Calculated properties

When GeSi2C2Sn in Imm2 is calculated with PBE+SOC, the calculated band gap Eg is 0.00 eV.

We ran optB88-vdW on Zr3Se2S4 in P-1 (+1% biaxial strain in the (001) plane) and found that its mh* (harmonic average over directions) is 0.702 m₀.

We ran GGA-PBEsol on SnGeO4 in Cmmm (remark: doubtful) and found that its static relative permittivity is 13.6.

When a free-standing 2D crystal of ordered W0.5Mo0.5S2 is calculated with HSE06@PBE, the E_vac − E_VBM is 5.99 eV.